DFT results

At the DFT-PBEsol level, trigonal Ru5Rh3Co4 [No. 156] shows a density of states within about 0.4 eV of the Fermi energy of 1.075 states/eV per atom, a spin polarisation near the Fermi level of -9.40 % and a largest on-site spin moment of 1.700 Bohr magnetons. According to MS-B86bl, NbPd2 [Fmmm] has a density of states within about 0.4 eV of the Fermi energy of 0.589 states/eV per atom.